First-principles data

## hydroxylated monoclinic HfO2(001), with 7.6 bridging OH per nm², surface O atom (bonded to 4 Hf; 2.8 Å below the surface's top heavy atom; one of 8 alike)
r2SCAN+rVV10 results
shortest bond length O-Hf: 2.13 Å
longest bond length O-Hf: 2.27 Å